ωB97M-V//PBE0-D3(BJ) run on gas-phase reaction NiHI → Ni + HI (remark: not checked against measurements; the saddle lies below the separated products) finished: single-step barrier height in enthalpy at 298 K = 167.8 kJ mol⁻¹, Gibbs activation energy of the one-step reaction at 298 K and 1 bar = 170 kJ mol⁻¹, Gibbs activation energy of the one-step reaction at 500 K and 1 bar = 172 kJ mol⁻¹, Gibbs activation energy of the one-step reaction at 700 K and 1 bar = 174 kJ mol⁻¹
r²SCAN+rVV10//PBE0-D3(BJ) run on gas-phase reaction Al(CH3CH(CH2)CH3)2F → AlH(CH3CH(CH2)CH3)F + CH3C(CH2)CH3 (remark: the same calculation in ωB97M-V missed its lab check on main-group barriers; the saddle lies below the separated products) finished: activation enthalpy of an individual reaction step at 298 K = 94.7 kJ mol⁻¹